DFT results

r2SCAN ΔSCF on r2SCAN+rVV10 geometries gives a C atom (bonded to 3 H and C; one of 4 alike) of intact adsorbed SiH3(NiPr2) on Ru(0001), with a quarter layer of O in hcp hollows (2×2) (coverage 0.99 per nm²) (remark: not checked against measurements; at best metastable, as a reacted form is lower) an initial-state contribution to the C 1s core-level shift relative to C bonded to 3 H and C in gas-phase SiH<sub>3</sub>(NiPr<sub>2</sub>) (work function of the adsorbate-free surface added) of 0.81 eV.